First-principles data

1. MgAl<sub>2</sub> (Fd-3m, cubic): PBEsol with the coupling to phonons electronic specific heat coefficient γ 3.91 mJ/(mol K²)